LDA+U gives BaSr2Hf3O9 (space group P-3m1) (remark: doubtful) a hole effective mass (harmonic mean over directions) of 1.206 m_e.
r²SCAN gives In2GaAl3Sb6 (space group P3m1) a formation enthalpy of -0.2 eV atom⁻¹.
HSE06@PBE predicts that W3MoO12 (space group Pmm2) (under uniaxial strain of +3% in the [001] direction, other dimensions fixed) has a theoretical min. direct gap of 1.993 eV.
PBEsol gives MgZn3O4 (space group P3m1) (uniaxial strain ε = -2% along [0001]) a volume of 12 Å³/atom.